First-principles data

| Crystal | Case | Method | Remark | Result |
|---|---|---|---|---|
| amorphous gallium-zinc oxide (2:1 Ga:Zn) | O atom (neighbours Ga at 1.85 Å (which has 4 O), Zn at 1.94 Å (4 O), Zn at 2.09 Å (4 O), Zn at 2.14 Å (2 O); 2.93 Å from the defect) at an O vacancy (charge 0; the missing O was bonded to 1 Ga and 2 Zn; nearest metals Zn at 1.3 Å, Ga at 1.8 Å, Zn at 2.8 Å, Ga at 3.0 Å and Zn at 3.1 Å), broadened by 1 eV, energy scale aligned to the experimental peak of ZnO | r2SCAN with half a core hole | such values missed their lab check; a learned potential made the glass; includes a lasting rearrangement of the glass | O K-edge XANES onset energy at σ = 0.25 Mb 531.92 eV; centroid energy of the O K-edge absorption spectrum between 528 and 548 eV 538.56 eV; energy of the 1st of 2 peaks in the oxygen K-edge X-ray absorption spectrum 536.2 eV; position of the 2nd of 2 oxygen K-edge absorption peaks 546.1 eV |
| amorphous InGaZnO4 (cooled at 3 K/ps) | O atom (neighbours Ga at 1.81 Å (which has 4 O), In at 2.05 Å (5 O), In at 2.13 Å (6 O)), defect-free, quenched sample 7, 1 eV broadening, energy scale calibrated to ZnO's measured peak | r2SCAN with half a core hole | such values missed their lab check; a learned potential made the glass | O K-edge XANES onset energy at σ = 0.25 Mb 531.84 eV; centroid energy of the O K-edge absorption spectrum between 528 and 548 eV 538.77 eV; energy of the 1st of 2 peaks in the oxygen K-edge X-ray absorption spectrum 536.3 eV; position of the 2nd of 2 oxygen K-edge absorption peaks 539.6 eV |
| amorphous indium-zinc oxide (2:1 In:Zn) | O atom (neighbours Zn at 2.00 Å (which has 4 O), In at 2.07 Å (6 O), In at 2.15 Å (6 O), Zn at 2.16 Å (5 O)), no defects, quench #8, broadening = 1 eV, energy calibrated to expt. ZnO peak | r2SCAN with half a core hole | such values missed their lab check; a learned potential made the glass | O K-edge XANES onset energy at σ = 0.25 Mb 531.39 eV; centroid energy of the O K-edge absorption spectrum between 528 and 548 eV 538.71 eV; energy of the 1st of 3 peaks in the oxygen K-edge X-ray absorption spectrum 534.0 eV; position of the 2nd of 3 oxygen K-edge absorption peaks 539.8 eV; E_peak (O K-edge absorption, peak 3 of 3) 545.1 eV |
| amorphous gallium-zinc oxide (5:1 Ga:Zn) | O atom (neighbours Ga at 1.84 Å (which has 4 O), Ga at 1.91 Å (5 O), Ga at 2.03 Å (5 O)), no defects, quench #4, broadening = 1 eV, energy calibrated to expt. ZnO peak | r2SCAN with half a core hole | such values missed their lab check; a learned potential made the glass | O K-edge XANES onset energy at σ = 0.25 Mb 532.66 eV; centroid energy of the O K-edge absorption spectrum between 528 and 548 eV 539.15 eV; energy of the 1st of 2 peaks in the oxygen K-edge X-ray absorption spectrum 535.2 eV; position of the 2nd of 2 oxygen K-edge absorption peaks 541.0 eV |
| amorphous indium-gallium oxide (1:2 In:Ga) | O atom (of those within 4 Å) whose 1s level changes most at an O vacancy (charge +2) | LAK with a full core hole on r2SCAN geometries | such values missed their lab check; a learned potential made the glass; some sites include a lasting rearrangement of the glass | mean O K-edge absorption onset over 37 sites (cross-section threshold 0.25 Mb, 1 eV broadening, calibrated to the measured ZnO peak) 532.18 eV; lowest site-resolved O K-edge NEXAFS onset (37 sites, threshold of 0.25 Mb, spectra broadened by 1 eV and calibrated to the experimental peak of ZnO) 530.35 eV; photon energy at which the O K-edge absorption cross-section rises to 0.25 Mb (highest of 37 sites, 1 eV broadening, calibrated on the experimental ZnO peak) 533.20 eV; O K-edge onset std. dev. (1σ, 37 sites) 0.63 eV; O K-edge onset for O bonded to 3 Ga (σ = 0.25 Mb, 1 eV broadening, calibrated to expt. ZnO peak, avg. of 8 sites) 532.77 eV; average O K-edge XAS onset for the 5 atoms with 2 In and 1 Ga nearest neighbors (σ_abs = 0.25 Mb, 1 eV broadening, calibrated against the measured peak of ZnO) 531.13 eV |
| amorphous gallium-zinc oxide (1:5 Ga:Zn) | O atom (of a hydroxyl; neighbours Zn at 2.06 Å (which has 4 O), Zn at 2.14 Å (5 O), Ga at 2.15 Å (5 O); H at 0.970 Å; 0.97 Å from the defect) at interstitial H (charge +1; as a hydroxyl; nearest metals Zn at 2.5 Å, Zn at 2.5 Å, Ga at 2.7 Å, Zn at 2.9 Å and Zn at 3.3 Å), broadened by 1 eV, energy scale aligned to the experimental peak of ZnO | r2SCAN with half a core hole | such values missed their lab check; a learned potential made the glass | O K-edge XANES onset energy at σ = 0.25 Mb 533.73 eV; centroid energy of the O K-edge absorption spectrum between 528 and 548 eV 539.87 eV; energy of the 1st of 2 peaks in the oxygen K-edge X-ray absorption spectrum 537.2 eV; position of the 2nd of 2 oxygen K-edge absorption peaks 540.7 eV |